Calculated properties

crystal & system & method & remark & result \\
\hline
bare m-HfO$_2$($\bar{1}$11) surface & ligand transfer O* + BF3 → O-BF2* + F*, which hands F to a top Hf atom (originally bonded to 6 O), surface area of 1.31 nm² per cell & rev-vdW-DF2//r2SCAN+rVV10 & not checked against measurements; a higher saddle may lie on the way; the saddle covers only a later part of the step; the saddle covers only part of the step & reverse barrier 0.03 eV \\
a regular Zn-O bond near the interface of amorphous Al2O3 on amorphous InGa3Zn2O8 & 0.5 Å into the amorphous InGa3Zn2O8 from interface 2, total charge 0, reaction: Zn-O + H2 → Zn-H + H-O & r2SCAN+rVV10 & one path at one site in one model; the H2 is bound to the site; not checked against measurements & reverse barrier 0.15 eV \\
Si dangling bond (two Si and one O back bonds) near the interface of HfO$_2$ on Si(001) with a SiO$_2$ interlayer & 0.5 Å into the Si from interface 4, the lower (001) face of Si against SiO2, total charge 0, reaction: among the atoms of Si-H + HF, a step that breaks Si-H, O-H and Hf-F and forms Si-F, Hf-H and H-H & HISS & one path at one site in one model; a more direct path may be much lower; not checked against measurements & reverse barrier 2.74 eV \\
an O vacancy near the interface of orthorhombic Hf0.5Zr0.5O2(100) on amorphous SiO2 & 5.0 Å into the amorphous SiO2 from interface 1, total charge +1, reaction: Si-H-Si → Si-Si + H on a nearby anion & r2SCAN meta-GGA & one path at one site in one model; the end differs between HSE06 and r2SCAN; not checked against measurements & reverse barrier 0.31 eV; reaction energy (final less initial state) 1.23 eV \\
threefold-coordinated Si with back bonds to one Ge, one O and one Si near the interface of HfO$_2$/SiO$_2$ on Si-strained Si$_{0.75}$Ge$_{0.25}$(001) & 0.6 Å into the Si0.75Ge0.25 from interface 1, the upper (001) face of Si0.75Ge0.25 against SiO2, total charge 0, reaction: Si• + H2S → Si-SH + H & LC-ωPBE & one path at one site in one model; the released atom ends up bonded, not free; an end point may not be fully relaxed; more than one step, with one saddle converged; the path dips below its end; not checked against measurements & reverse barrier 0.37 eV \\
GaN(0001), with three F for every four top Ga atoms & etch step *GaF2 + *N + HF(g) + HF(g) → *GaF2-F + *N-H + HF(g) (HF splitting its H-F bond over GaF2 and N, with a second HF as the proton's relay), 1.05 nm² cell & ωB97M-V//r2SCAN+rVV10 & not checked against measurements; a barrierless path may exist; a higher saddle may lie on the way; other bonds change too; the polar slab has an unscreened field; the product isn't quite the equation's; the saddle covers only a later part of the step; the saddle covers only part of the step & reverse barrier (from the adsorbed products) 0.89 eV \\
α-cristobalite SiO2(101) with 4.9 single silanols per nm² & etch step (*O)SnF3 + HF(g) + H2O(g) → *OH + H2O(g) + SnF4(g) (HF breaking the last Sn-O back bond, with H2O as the proton's relay; once the site has reacted with 2 HF; Sn in place of the reacting Si atom; the site also has a dative bond to *OH), 1.63 nm² cell & HSE06-D3(BJ)//r2SCAN+rVV10 with a ωB97M-V cluster correction & r2SCAN+rVV10 missed its lab check on barriers; a barrierless path may exist; a higher saddle may lie on the way; other bonds change too; the saddle covers only a later part of the step; the saddle covers only part of the step & reverse barrier (from the adsorbed products) 0.51 eV \\
(111) surface of silicon with every outermost atom terminated by a single hydrogen atom & etch step (*Si)3SiH + I(g) → (*Si)3Si• + HI(g) (I• taking H), simulation cell of 1.15 nm² & HSE06-D3(BJ)//r2SCAN+rVV10 & this method missed its lab check on barriers; semilocal DFT tends to lower or remove radicals' barriers; the product is barely a minimum; the saddle may be that of another motion & reverse barrier (from the adsorbed products) 0.03 eV \\
bare amorphous InGaZnO4 & etch step COF2(g) → COF (on 1 Ga and 1 O) + F (on 2 Zn) (COF2 breaking its C-F bond), 1.16 nm² cell & HSE06-D3(BJ)//r2SCAN+rVV10 & not checked against measurements; a higher saddle may lie on the way; one patch of a glass that a learned potential made; the path starts from an adduct; the saddle covers only a later part of the step; the saddle covers only part of the step & reverse barrier 0.71 eV \\
oxygen vacancy (V_O) close to the interface of ZnO(11$\bar{2}$0) with amorphous Al$_2$O$_3$ & 5.3 Å into the amorphous Al2O3 from interface 1, total charge +1, reaction: H in the O vacancy → the vacancy + H on a nearby anion & HISS & one path at one site in one model; the products have a lower arrangement; not checked against measurements & reverse barrier 1.26 eV; reaction energy (final less initial state) 1.85 eV \\
Si_2O≡Si dangling bond near the Si(001)/HfO$_2$ interface & 0.6 Å into the Si from interface 2, the lower (001) face of Si against HfO2, total charge 0, reaction: Si• + NH3 → Si-NH2 + H & RPBE & one path at one site in one model; the bonds that change differ from those named; the released atom ends up bonded, not free; not checked against measurements & reverse barrier 0.35 eV \\
a Ga dangling bond (backed by two As and one O) near the interface of Al2O3 on cation-terminated In0.5Ga0.5As(001) & 0.5 Å into the In0.5Ga0.5As from interface 1, the upper cation-terminated (001) face of In0.5Ga0.5As against Al2O3, total charge +1, reaction: Ga-H + H in a bond of the channel → bare Ga + H2 & HISS & one path at one site in one model; the bonds that change differ from those named; the products have a lower arrangement; not checked against measurements & reverse barrier 1.14 eV \\